Calculated properties

When near-interfacial V_In in an amorphous HfO₂/In₂O₃ bilayer, both layers amorphous (3.0 Å deep in a-In₂O₃, measured from interface 1) is calculated with HISS (remark: one site in one model; a metastable level in HSE06; includes a wider rearrangement of the stack; the same calculation in HSE06 missed its lab check), the (0/-1) charge transition level above the VBM of amorphous In₂O₃ is 1.87 eV.